r²SCAN+rVV10 run on C13H14FeO5 (P-1) finished: electrons per atom (filled shells, O 2p) = 4.4, band centre from the valence band top (filled shells, O 2p) = -5.35 eV
DFT-r2SCAN run on rhombohedral BaCu2Sn (R-3m, no. 166) finished: electrons per atom (filled shells, Sn 5p) = 3.9, band centre from the Fermi level (filled shells, Sn 5p) = -2.76 eV
DFT-r2SCAN run on tetragonal Ti5MoAl2 (I4/mmm, no. 139) finished: electrons per atom (filled shells, Ti 3d) = 2.9, band centre from the Fermi level (filled shells, Ti 3d) = -1.35 eV, electrons per atom (filled shells, Mo 4d) = 5.5, band centre from the Fermi level (filled shells, Mo 4d) = -1.67 eV, electrons per atom (filled shells, Al 3p) = 2.5, band centre from the Fermi level (filled shells, Al 3p) = -2.50 eV
r²SCAN+rVV10 run on orthorhombic SO2Cl2 (Fdd2, no. 43) finished: electrons per atom (filled shells, S 3p) = 1.6, band centre from the valence band top (filled shells, S 3p) = -5.70 eV, electrons per atom (filled shells, Cl 3p) = 5.1, band centre from the valence band top (filled shells, Cl 3p) = -1.40 eV, electrons per atom (filled shells, O 2p) = 4.7, band centre from the valence band top (filled shells, O 2p) = -2.44 eV
r²SCAN+rVV10 run on triclinic C11H9ClN2O2 (P-1, no. 2) finished: electrons per atom (filled shells, N 2p) = 3.6, band centre from the valence band top (filled shells, N 2p) = -4.56 eV, electrons per atom (filled shells, Cl 3p) = 5.1, band centre from the valence band top (filled shells, Cl 3p) = -3.25 eV
DFT-r2SCAN run on CaPdAu5 (I-4m2) finished: electrons per atom (filled shells, Pd 4d) = 9.5, band centre from the Fermi level (filled shells, Pd 4d) = -2.40 eV, electrons per atom (filled shells, Au 5d) = 9.8, band centre from the Fermi level (filled shells, Au 5d) = -4.43 eV
r²SCAN+rVV10 run on CH4FMgNa3O7P2 (P21/m) finished: electrons per atom (filled shells, H 1s) = 0.5, band centre from the valence band top (filled shells, H 1s) = -5.24 eV, electrons per atom (filled shells, C 2p) = 3.6, band centre from the valence band top (filled shells, C 2p) = -3.79 eV, electrons per atom (filled shells, P 3p) = 1.2, band centre from the valence band top (filled shells, P 3p) = -4.49 eV
r²SCAN+rVV10 run on monoclinic Tl3Mg2SbTe6 (C2/m, no. 12) finished: electrons per atom (filled shells, Te 5s) = 1.8, band centre from the Fermi level (filled shells, Te 5s) = -10.82 eV, electrons per atom (filled shells, Te 5p) = 4.6, band centre from the Fermi level (filled shells, Te 5p) = -2.20 eV
DFT-r2SCAN run on Cs2KPdF6 (I4/mmm) finished: electrons per atom (filled shells, F 2p) = 5.7, band centre from the valence band top (filled shells, F 2p) = -3.59 eV
r²SCAN+rVV10 run on tetragonal K2GeBr2Cl2 (I4/mmm, no. 139) finished: electrons per atom (filled shells, K 3p) = 6.0, band centre from the valence band top (filled shells, K 3p) = -14.09 eV, electrons per atom (filled shells, Ge 4s) = 1.9, band centre from the valence band top (filled shells, Ge 4s) = -6.87 eV, electrons per atom (filled shells, Ge 4p) = 1.6, electrons per atom (filled shells, Br 4p) = 5.6
DFT-r2SCAN run on HfCu2Zn (P63/mmc) finished: electrons per atom (filled shells, Hf 5d) = 3.5, band centre from the Fermi level (filled shells, Hf 5d) = -2.40 eV, electrons per atom (filled shells, Cu 3d) = 9.7, band centre from the Fermi level (filled shells, Cu 3d) = -3.59 eV, electrons per atom (filled shells, Zn 3d) = 9.9, band centre from the Fermi level (filled shells, Zn 3d) = -7.33 eV
DFT-r2SCAN run on laurionite-type Ba(OH)Cl finished: electrons per atom (filled shells, Cl 3p) = 5.8, band centre from the valence band top (filled shells, Cl 3p) = -1.33 eV